Calculated properties

formula; symmetry; case; method; remark; result
Sb2Ga2SSe5; P-3m1; +1% uniaxial strain along [11-20], other dimensions held; HSE06+D3(BJ); -; density of states N(E) averaged over approximately E_F ± 0.2 eV 0.099 states/eV per atom
C7H8N4S; P21; at 1 GPa; GLLB-SC; -; directionally averaged hole effective mass (harmonic mean) 3.245 m_0
Ag3Rb2KO6; C2/m; C2/m order with 67% unlike pairs; PBEsol; doubtful; directionally averaged hole effective mass (harmonic mean) 1.592 m_0
GeSi5C6; P-4m2; -; PET-MAD-S 1.6 (machine-learned potential); -; "G_Hill 171.3 GPa; VRH-averaged elastic modulus E 400.7 GPa; elastic constant C11 466.4 GPa; elastic constant C12 16.72 GPa; elastic constant C13 125.0 GPa; elastic constant C33 351.3 GPa"